compound	space group	method	V/N [Å3/atom]
SrGa2Ge2	P-3m1	GGA-PBEsol	22.7